DFT results

Fr2K2OBr2 (I4/mmm) was studied in r²SCAN, where its lowest optical phonon at the zone centre (negative if imaginary) equals 27.83 cm⁻¹, its mean electronic relative permittivity equals 2.881 and its long-wavelength refractive index (mean over directions) equals 1.697.